Simulation summary

Formula & Symmetry & Theory & Result & observed \\
\hline
Cd$_2$ZrF$_8$·6H$_2$O & C2/c & r²SCAN+rVV10 & static permittivity 6.1 & - \\
ScInOCl$_2$ & Cmcm & r²SCAN+rVV10 with independent particles and HSE06's gap, where absorption reaches 1 per μm & photon energy at which absorption reaches 1 per μm 3.30 eV & - \\
Bi$_2$AuGeSe$_5$ & P2/m & derived from perturbation theory for the dielectric response (r²SCAN) & largest principal refractive index 4.81; mean Born charge of Ge 4.90 e & - \\
Bi$_2$CdSnO$_6$ & Pc & r²SCAN with spin-orbit coupling & band gap with spin-orbit coupling in r2SCAN 2.98 eV & - \\
LuMn$_2$B$_6$ & Immm & a learned potential, at 300 K with vibrations, on a structure that the potential relaxed and DFT didn't & volume at 300 K with vibrations by a learned potential 8.91 Å³ per atom & - \\
Pd$_2$HfTe$_2$ & I$\bar{4}$2d & r²SCAN+rVV10 & energy of formation -0.69 eV per atom & - \\
Ba$_2$GaGeN & P2$_1$/m & HSE06 & calculated least direct gap 0.81 eV; density 5.30 g/cm³; energy above competing phases -39 meV/atom & - \\
Tl2Sb & P-62m & r2SCAN & energy of formation -0.01 eV per atom & - \\
Ta$_2$CSe$_2$ & R$\bar{3}$m & optB86b-vdW & net moment 0.00 μB per atom & - \\
PoS$_2$ & R$\bar{3}$m & HSE06 & calculated band gap 1.19 eV & - \\
Cu2 Ge1 S4 Zn1 & Pc, #7 & r²SCAN+rVV10 & density 4.46 g/cm³; energy above competing phases -3 meV/atom; cohesive energy 3.85 eV/atom & Cu2 Ge1 S4 Zn1 (orthorhombic wurtz-stannite, Pmn21): density = 4.35 g/cm³ (calculated from X-ray cell) \\
HfRu3B & Pm-3m & r2SCAN & depth of absorption at 30.4 nm by TDDFT 9.7 nm; depth of absorption at 58.4 nm by TDDFT 5.5 nm; reflectance at 30.4 nm by TDDFT 2.78 %; reflectance at 58.4 nm by TDDFT 31.3 % & - \\
CsVWO$_6$ & Fddd & r2SCAN & volume 17.5 Å³ per atom & - \\
Ru$_2$BeSi & Fm$\bar{3}$m & r2SCAN & calculated band gap 0.00 eV & - \\
NiAs-type BaO & P63/mmc & r²SCAN+rVV10 & volume 20.2 Å³ per atom & - \\
CuI-V & - & optB86b-vdW & energy of formation -0.11 eV per atom & CuI (marshite, F-43m): formation enthalpy = -67.8 kJ/mol, or -0.351 eV/atom (298 K) \\
stannite Cu$_2$ZnSiTe$_4$ & I$\bar{4}$2m & r2SCAN & density 5.71 g/cm³; energy above competing phases 9 meV/atom; cohesive energy 3.11 eV/atom & density = 5.77 g/cm³ (stannite, 300 K, X-ray) \\
SnTaNF$_4$ & P4 & HSE06 & calculated least direct gap 3.07 eV & - \\
YRh$_2$B$_2$ & I4/mmm & PBE & net moment 0.00 μB per atom & - \\
LiSrAs & Pnma & r²SCAN+rVV10 & density-of-states mass of the electrons 0.65 mₑ; electron mass in the lightest direction 0.23 mₑ; electron mass in the heaviest direction 1.31 mₑ; electrons' distance to the next band at their edge 0.47 eV; density-of-states mass of the holes 0.55 mₑ; hole mass in the lightest direction 0.27 mₑ & - \\
alpha-PbO$_2$ & - & r²SCAN+rVV10 & net moment 0.00 μB per atom & - \\
Rb2TeBr2Cl4 & I4/m & r²SCAN+rVV10 & energy of formation -1.43 eV per atom & - \\
LaAsTe & P2$_1$/m & r²SCAN+D4 & net moment 0.00 μB per atom & - \\
BiSeBr & P3m1 & at 0 K, r²SCAN+rVV10 & largest clamped Pockels coefficient r 10.66 pm/V; largest clamped n³r 224.4 pm/V; clamped n³r over the permittivity along the field in the best direction 8.87 pm/V & - \\
BiCdO3 & R3 & vdW-DF3-opt2, at 0 K, by one route & spontaneous polarisation 56.2 μC/cm² & - \\
Cs$_2$CdPb$_4$ & C2 & r²SCAN+rVV10 & net moment 0.00 μB per atom & - \\
Ag$_2$TaNbO$_6$ & R3 & HSE06 & calculated band gap 3.40 eV & - \\
ScBC & P$\bar{6}$m2 & r²SCAN+rVV10 & volume 8.9 Å³ per atom & - \\
LiCu$_3$S$_8$ & C2/m & r2SCAN & energy of formation -0.31 eV per atom & - \\
LaPtAl$_4$Ge$_2$ & R$\bar{3}$m & r²SCAN+rVV10 & calculated band gap 0.00 eV & - \\
LaPdSi2P & I4mm & r2SCAN & calculated band gap 0.00 eV & - \\
ScInSi$_2$Te$_6$ & R3 & r²SCAN+rVV10 & net moment 0.00 μB per atom & - \\